First-principles data

Compound	Symmetry	System	Method	Average transverse strain [%]
BaLaTi₂N₅	P4/mmm	+1.5% uniaxial strain parallel to [001]	r²SCAN	-0.342
magnesium tantalate	P4₂/mnm	-1.5% uniaxial strain parallel to [110]	HSE06	0.210
Ru4IrCo	P3m1	-1.6% uniaxial strain along [11-20]	PBEsol	0.387
Fe₃Sn₂	R3̄m	+2% uniaxial strain parallel to [0001]	PBEsol	-0.324
HfFeNi₆	P4/mmm	-1% uniaxial strain parallel to [001]	PBEsol	0.383
ScRhGe	P6̄2m	+1.6% uniaxial strain parallel to [112̄0]	r²SCAN	-0.482
Y₃ScO₆	R3̄	+3% uniaxial strain parallel to [0001]	HSE06	-0.935
Bi3Se4	R-3m	+2% uniaxial strain along [0001]	r2SCAN+D3(BJ)	-0.404
stannite CZGSe	-	+3% uniaxial strain parallel to [110]	r²SCAN	-0.892
Ba₆SiGeO₂	I4̄2m	+3% uniaxial strain parallel to [110]	r²SCAN	-0.667
Nb4Mo3Ni2	P-3m1	-1.5% uniaxial strain along [1-100]	r²SCAN	0.588
Fe₂Co₃Pt	P3̄m1	+1.2% uniaxial strain parallel to [0001]	PBEsol	-0.252